DFT results

HfTe₃O₈ (space group Ia-3, no. 206), O 1s core level, reference: IrO2, in space group 136 by r²SCAN -> EB referred to the valence-band maximum (VBM) 528.26 eV, core-level ΔEb -1.74 eV, initial-state contribution to the binding energy shift -3.20 eV, screening contribution to the core-level shift 1.46 eV